Computed values

crystal & symmetry & functional & electron effective mass [m_0] & expt. \\
\hline
rhombohedral NdOF & - & r2SCAN & 1.20 & - \\
Lu(CO3)(OH) & P212121, orthorhombic & r2SCAN & 4.90 & - \\
CdAs2 & P21/c, monoclinic & r2SCAN+rVV10 & 0.14 & CdAs2 (I4122): electron mass = 0.2 m_e \\
CsTlCuCl6 & C2, monoclinic & r2SCAN+rVV10 & 10.00 & - \\
Cs2Ni3F8 & C2/m, monoclinic & r2SCAN+U & 36.00 & - \\
InSeBr & C2/m, monoclinic & r2SCAN+rVV10 & 0.23 & - \\
AgIn3Sb2Te2 & P-4m2, tetragonal & HSE06 + SOC & 0.04 & - \\
BaFe2Nb2(PO4)6 & R3, rhombohedral & r2SCAN+U & 37.00 & - \\
Tl3TeF & Pm-3m, cubic & r2SCAN+rVV10 & 0.13 & - \\
NaPb2PuO6 & R3, rhombohedral & r2SCAN & 11.00 & - \\
MnSeO4 & Pmn21, orthorhombic & r2SCAN+U & 0.48 & - \\
C8H8CuN6O4 & P21/c, monoclinic & r2SCAN+rVV10 & 2.50 & - \\
Y6RhBr10 & P-1, triclinic & r2SCAN+rVV10 & 7.80 & - \\
Na3Sc(PO4)2 & C2/m, monoclinic & r2SCAN & 4.10 & - \\
Rb2Cu2ZrTe4 & C222, orthorhombic & r2SCAN+rVV10 & 0.65 & - \\
K2ZrGeS5 & Cmc21, orthorhombic & r2SCAN+rVV10 & 0.45 & - \\